Task: estimate the PBE0 result for ScInBN₃ in P3m1.
Answer: calculated smallest valence-to-conduction band gap at the same k-point 3.313 eV